MACE-MPA-0 (machine-learned potential) run on Ga2Al2N2AsP (space group P2, #3), neutral O in an interstitial position, 32-atom cell, from the pure elements (remark: doubtful: it relaxed to a cell whose proportions differ from the given one's by over 8%) finished: E_f = -2.2 eV
MACE-MPA-0 (machine-learned potential) run on RbLaRu2O6 (space group P4/mmm, #123), neutral missing O atom (site 1 of 3), 30-atom cell, from the pure elements finished: E_f = 2.7 eV
PET-MAD-S 1.6 (machine-learned potential) run on MoB2 (space group P6_3/mmc, #194), neutral missing B atom (site 3 of 3), 48-atom cell, Mo-rich finished: E_f = 0.0 eV
MACE-MPA-0 (machine-learned potential) run on InGaNAs (space group R3m, #160), neutral As-on-Ga antisite, 28-atom cell, from the pure elements finished: E_f = 1.5 eV
DFT-LDA run on ordered Sc0.5Al0.5N (space group R3m, #160), neutral missing Sc atom, 28-atom cell, from the pure elements (remark: doubtful: it includes the strain energy of another functional's geometry) finished: E_f = 10.3 eV
PET-OMAD-S (machine-learned potential) run on CuAl3 (space group P4/mmm, #123), neutral missing Al atom (next to 8 Al and 4 Cu), 32-atom cell, Cu-rich finished: E_f = 0.8 eV
GGA-PBEsol run on ordered NiP0.5As0.5 (space group P3m1, #156), neutral missing P atom, 36-atom cell, from the pure elements finished: E_f = 0.8 eV
GGA-PBEsol run on TiNb2AlC2 (space group P3m1, #156), neutral missing Nb atom (site 1 of 4), 48-atom cell, from the pure elements finished: E_f = 4.2 eV
DFT-LDA run on YAl2N3 (space group P-3m1), neutral N-on-Al antisite, 24-atom cell, from the pure elements (remark: doubtful: it includes the strain energy of another functional's geometry) finished: E_f = 8.5 eV
GGA-PBEsol run on rhombohedral LiNbO3 (space group R3c, #161), neutral Li-on-Nb antisite, 40-atom cell, from the pure elements (remark: doubtful: it includes the strain energy of another functional's geometry) finished: E_f = 12.4 eV
GGA-PBE run on In5GaN6 (space group P3m1, #156), neutral missing N atom (site 6 of 6), 36-atom cell, from the pure elements finished: E_f = 1.3 eV
r2SCAN meta-GGA run on MgZn5O6 (space group P3m1, #156), neutral native O interstitial, 36-atom cell, from the pure elements finished: E_f = 1.7 eV
PET-OMAD-S (machine-learned potential) run on Pb3Se2Te (space group Immm), neutral Se-on-Pb antisite (site 1 of 2), 30-atom cell, from the pure elements finished: E_f = 1.7 eV
PET-OMat-S (machine-learned potential) run on TaSiAs (space group P4/nmm, #129), neutral missing Si atom, 24-atom cell, from the pure elements finished: E_f = 2.2 eV
GGA-PBE run on Ta4MnS8 (space group P6_3/mmc, #194), neutral Mn-on-Ta antisite (site 2 of 2), 26-atom cell, from the pure elements finished: E_f = 2.0 eV
GGA-PBE run on B2S2Te, neutral B-on-Te antisite in a sheet, 35-atom cell, from the pure elements finished: E_f = -0.9 eV